DFT results

Calculations on the reaction O-H* + Ru(acac)2(CO)2 → O-Ru(acac)(CO)2* + Hacac (Ru(acac)2(CO)2 = bis(acetylacetonato)dicarbonylruthenium) at a full inhibitor layer of (dimethylamino)trimethylsilane (bound by SiMe3(NMe2) + H* → SiC3H9* + C2H7N; 2.8 per nm²), less one molecule per cell, on amorphous SiO2 film surface with an areal OH density of 4.1/nm² (A = 1.45 nm², P = 10 Pa) with transition-state theory on HSE06-D3(BJ)//r2SCAN+rVV10 (remark: not checked against measurements; crowded by its periodic images; from a constrained structure, not a true saddle; one patch of a glass that a learned potential made; the slab has a lower form; the top may be a constrained point on the way into the layer; with estimated vibrations) yield a Arrhenius activation energy of the reaction from the adsorbed state (250 °C) of 1.02 eV and a log10 of the rate constant of the reaction from the adsorbed state in s⁻¹ (250 °C) of 1.2.
Calculations on the reaction OH* + OctSH → C8H17S* + H2O (OctSH = 1-octanethiol) on amorphous HfO2 film surface with an areal OH density of 6.7/nm² (A = 2.39 nm², P = 10 Pa) with transition-state theory on rev-vdW-DF2//r2SCAN+rVV10 (remark: this method missed its lab check on sticking probabilities; a lower path may exist; one patch of a glass that a learned potential made) yield a Arrhenius activation energy of the reaction from the adsorbed state (250 °C) of 0.49 eV, a log10 of the rate constant of the reaction from the adsorbed state in s⁻¹ (250 °C) of 7.5, a log10 of the reverse rate constant in s⁻¹ (250 °C) of 12.1 and a log10 of the reaction probability per collision (250 °C) of -3.4.
With transition-state theory on rev-vdW-DF2//r2SCAN+rVV10, we obtain for the reaction Ru(PhEt)(Et-chd) → Ru(Et-chd)* + PhEt* (Ru(PhEt)(Et-chd) = (1-ethyl-1,4-cyclohexadiene)(ethylbenzene)ruthenium) at a full inhibitor layer of butanethiol (bound by BuSH → C4H9S* + ½ H2; 6.1 per nm²) on clean copper (111) surface (A = 1.48 nm², P = 10 Pa) (remark: not checked against measurements; a surface atom is drawn up, over an unknown barrier; from a constrained structure, not a true saddle; its electronic state is in doubt; the top may be a constrained point on the way into the layer; with estimated vibrations) a Arrhenius activation energy of the reaction from the adsorbed state (250 °C) of 3.64 eV, a log10 of the rate constant of the reaction from the adsorbed state in s⁻¹ (250 °C) of -19.2 and a log10 of the reaction probability per collision (250 °C) of -33.9.
With transition-state theory on optB88-vdW//r2SCAN+rVV10, we obtain for the reaction Si(OH)(OtBu)3 → Si(OH)(OtBu)2* + OtBu* (Si(OH)(OtBu)3 = tris(tert-butoxy)(hydroxy)silane) at a full inhibitor layer of butanethiol (bound by BuSH → C4H9S* + ½ H2; 6.1 per nm²), less one molecule per cell, on bare W(110) (1.48 nm² cell, gas at 10 Pa) (remark: not checked against measurements; a surface atom is drawn up, over an unknown barrier; from a constrained structure, not a true saddle; the reference layer relaxed to a lower form; with estimated vibrations) a Arrhenius activation energy of the reaction from the adsorbed state (250 °C) of 7.01 eV, a log10 of the rate constant of the reaction from the adsorbed state in s⁻¹ (250 °C) of -56.0 and a log10 of the reaction probability per collision (250 °C) of -67.1.
Calculations on the reaction [C6H6N]* + GaCl3 → Cl* + [C6H6N]GaCl2 at a full inhibitor layer of aniline (bound by aniline → C6H6N* + ½ H2; 4.5 per nm²) on bare TiN(100) (1.78 nm² cell, gas at 10 Pa) with transition-state theory on optB88-vdW//r2SCAN+rVV10 (remark: not checked against measurements; an unconfirmed saddle; its electronic state is in doubt; with estimated vibrations) yield a Arrhenius activation energy of the reaction from the adsorbed state (250 °C) of 1.63 eV and a log10 of the rate constant of the reaction from the adsorbed state in s⁻¹ (250 °C) of -2.6.